Nb₂O₃ (No. 15) | r2SCAN | net magnetic moment μ: 0.0 μB/atom
CdZn₃Sb₈ (No. 5) | r2SCAN | mass density: 5.49 g/cc | E_hull (compound itself excluded from the hull): 12 meV atom⁻¹ | cohesive energy per atom: 2.23 eV per atom